Computed values

r²SCAN run on amorphous In-Ga-Zn oxide (In:Ga:Zn = 2:1:3), Ga atom (bonded to 4 O; to 5 O without the defect; 2.62 Å from the defect) at interstitial H (charge -1; as H on metal; nearest metals In at 1.7 Å, Ga at 2.6 Å, Zn at 2.7 Å, Ga at 2.8 Å and Zn at 3.1 Å) (remark: such values missed their lab check; a learned potential made the glass; usually not the lowest form at this charge; includes a lasting rearrangement of the glass) finished: ⁷¹Ga QCC (C_Q) = 17.4 MHz, EFG asymmetry parameter η = 0.71
r²SCAN run on amorphous In-Ga oxide (In:Ga = 1:5), Ga atom (bonded to 4 O; to 5 O without the defect; 2.08 Å from the defect) at an O vacancy holding one H (charge -1; as H on metal; the missing O was bonded to 3 Ga; nearest metals Ga at 1.6 Å, In at 1.8 Å, Ga at 2.1 Å, Ga at 3.1 Å and Ga at 3.4 Å) (remark: such values missed their lab check; a learned potential made the glass; metals trap two of the electrons, and in HSE06 such forms are almost never as stable as charge +1) finished: ⁷¹Ga QCC (C_Q) = -13.8 MHz, EFG asymmetry parameter η = 0.67
LAK on r2SCAN geometries run on amorphous phase of In-Ga-Zn-O with 5:1:6 cation stoichiometry, Ga atom (bonded to 4 O; 2.57 Å from the defect) at interstitial H (charge +1; as a hydroxyl; nearest metals Zn at 2.5 Å, In at 2.5 Å, Ga at 2.6 Å, Zn at 2.7 Å and Zn at 3.0 Å) (remark: such values missed their lab check; a learned potential made the glass; includes a lasting rearrangement of the glass) finished: ⁷¹Ga QCC (C_Q) = -19.6 MHz
LAK on r2SCAN geometries run on amorphous InGaZnO4, Ga atom (bonded to 4 O; 2.50 Å from the defect) at interstitial H (charge -1; as H on metal; nearest metals Ga at 1.5 Å, Zn at 2.3 Å, Ga at 2.5 Å, Ga at 2.9 Å and Zn at 3.0 Å) (remark: such values missed their lab check; a learned potential made the glass; the structure isn't a minimum in HSE06; usually not the lowest form at this charge) finished: ⁷¹Ga QCC (C_Q) = -23.5 MHz
r2SCAN with semicore states run on amorphous phase of In-Ga-Zn-O with 1:3:2 cation stoichiometry, Ga atom (bonded to 5 O at 1.85 to 2.07 Å), pristine structure from quench run 7 (remark: such values missed their lab check; a learned potential made the glass) finished: ⁷¹Ga QCC (C_Q) = -5.6 MHz
HSE06 on r2SCAN geometries run on amorphous Ga-Zn oxide (Ga:Zn = 5:1), Ga atom (bonded to 4 O; 3.17 Å from the defect) at interstitial H (charge +1; as a hydroxyl; nearest metals Ga at 2.4 Å, Zn at 2.4 Å, Ga at 2.6 Å, Ga at 3.1 Å and Ga at 3.2 Å) (remark: such values missed their lab check; a learned potential made the glass) finished: ⁷¹Ga QCC (C_Q) = -24.0 MHz
HSE06 on r2SCAN geometries run on amorphous Ga2O3, Ga atom (bonded to 5 O at 1.90 to 2.00 Å), pristine structure from quench run 3 (remark: such values missed their lab check; a learned potential made the glass) finished: ⁷¹Ga QCC (C_Q) = 13.6 MHz
LAK on r2SCAN geometries run on amorphous GaZnO_x (Ga/Zn = 1/1), Ga atom (bonded to 4 O; 2.98 Å from the defect) at interstitial H (charge -1; as H on metal; nearest metals Ga at 1.6 Å, Zn at 2.4 Å, Ga at 3.0 Å, Ga at 3.2 Å and Zn at 3.3 Å) (remark: such values missed their lab check; a learned potential made the glass; usually not the lowest form at this charge) finished: ⁷¹Ga QCC (C_Q) = 20.7 MHz
LAK on r2SCAN geometries run on amorphous phase of In-Ga-Zn-O with 3:1:1 cation stoichiometry, Ga atom (bonded to 4 O; 3.93 Å from the defect) at an O vacancy holding one H (charge +1; as H on metal; the missing O was bonded to 2 In and 1 Ga; nearest metals Ga at 1.6 Å, In at 2.2 Å, In at 2.6 Å, In at 3.2 Å and In at 3.6 Å) (remark: such values missed their lab check; a learned potential made the glass) finished: ⁷¹Ga QCC (C_Q) = -18.2 MHz
r²SCAN run on amorphous phase of In-Ga-Zn-O with 1:2:1 cation stoichiometry, Ga atom (bonded to 5 O; 3.27 Å from the defect) at an O vacancy (charge +2; the missing O was bonded to 2 Ga and 1 Zn; nearest metals Zn at 2.1 Å, Ga at 2.7 Å, Ga at 2.9 Å, Ga at 3.3 Å and Ga at 3.3 Å) (remark: such values missed their lab check; a learned potential made the glass; includes a lasting rearrangement of the glass) finished: ⁷¹Ga QCC (C_Q) = 10.9 MHz, EFG asymmetry parameter η = 0.54
HSE06 on r2SCAN geometries run on amorphous phase of In-Ga-Zn-O with 1:1:2 cation stoichiometry, Ga atom (bonded to 4 O; 3.96 Å from the defect) (the lower in coupling of 2 such) at an O vacancy holding two H (charge 0; as two H on metals; the missing O was bonded to 3 In and 1 Zn; nearest metals In at 2.1 Å, Zn at 2.3 Å, In at 2.5 Å, In at 2.6 Å and Zn at 3.4 Å) (remark: such values missed their lab check; a learned potential made the glass; includes a lasting rearrangement of the glass) finished: ⁷¹Ga QCC (C_Q) = -15.9 MHz
r2SCAN with semicore states run on amorphous In-Ga oxide (In:Ga = 3:1), Ga atom (bonded to 4 O at 1.82 to 1.85 Å), defect-free, quenched sample 4 (remark: such values missed their lab check; a learned potential made the glass) finished: ⁷¹Ga QCC (C_Q) = 9.3 MHz
LAK on r2SCAN geometries run on amorphous phase of In-Ga-Zn-O with 2:2:1 cation stoichiometry, Ga atom (neighbours O at 1.80, 1.90, 1.90, 1.97 and 2.00 Å; nearest metal Ga at 2.87 Å; 2.33 Å from the defect) at interstitial H (charge +1; as a hydroxyl; nearest metals Ga at 2.3 Å, Ga at 2.5 Å, Ga at 2.5 Å, In at 2.6 Å and Zn at 3.0 Å) (remark: such values missed their lab check; a learned potential made the glass) finished: ⁷¹Ga QCC (C_Q) = 18.0 MHz, EFG asymmetry parameter η = 0.67
LAK on r2SCAN geometries run on amorphous In-Ga oxide (In:Ga = 2:1), Ga atom (bonded to 5 O; 3.32 Å from the defect) at an O vacancy (charge +2; the missing O was bonded to 3 In and 1 Ga; nearest metals Ga at 2.1 Å, In at 2.2 Å, In at 2.6 Å, In at 2.6 Å and Ga at 3.3 Å) (remark: such values missed their lab check; a learned potential made the glass) finished: ⁷¹Ga QCC (C_Q) = -9.6 MHz
HSE06 on r2SCAN geometries run on amorphous phase of In-Ga-Zn-O with 2:1:2 cation stoichiometry, Ga atom (bonded to 5 O; 3.26 Å from the defect) at interstitial H (charge -1; as H on metal; nearest metals Ga at 1.7 Å, Ga at 1.8 Å, In at 2.7 Å, Zn at 3.0 Å and Ga at 3.3 Å) (remark: such values missed their lab check; a learned potential made the glass; usually not the lowest form at this charge) finished: ⁷¹Ga QCC (C_Q) = 9.3 MHz
LAK on r2SCAN geometries run on amorphous phase of In-Ga-Zn-O with 2:3:1 cation stoichiometry, Ga atom (bonded to 4 O; 3.35 Å from the defect) at interstitial H (charge +1; as a hydroxyl; nearest metals Ga at 2.6 Å, Zn at 2.6 Å, Ga at 2.6 Å, Ga at 2.9 Å and Ga at 3.3 Å) (remark: such values missed their lab check; a learned potential made the glass) finished: ⁷¹Ga QCC (C_Q) = -12.2 MHz